With LAK on r²SCAN geometries, we obtain for an O atom (bonded to 2 In and 2 Zn; 2.88 Å from the defect) at an O vacancy with one H 3.8 Å away (charge -1; as H on metal; the missing O was bonded to 1 Ga and 2 Zn; the metals nearest to the vacant site are In at 1.6 Å, In at 1.8 Å, Zn at 1.9 Å, Zn at 3.5 Å and In at 3.6 Å) in amorphous In-Ga-Zn oxide (In:Ga:Zn = 5:1:3) (remark: such values missed their lab check; a learned potential made the glass; it may ionize in a larger cell; metals trap two of the electrons, and in HSE06 such forms are almost never as stable as charge +1) a quadrupole coupling C_Q of ¹⁷O of 1.80 MHz.
With rev-vdW-DF2, we obtain for the reaction Mo(CH3NCH2)(N(CH3)2)* → Mo(N(CH3)2)* + CH3NCH2* on Si-terminated Mo3Si(110) precovered with 14.8 Si per nm² (in-plane cell area 1.35 nm²) (remark: this method missed its lab check on clean surfaces' barriers; the layer has a lower arrangement that the search missed; the saddle has no imaginary mode on a rigid slab) an energy of the transition state less that on the clean surface, both relative to the gas of -0.20 eV.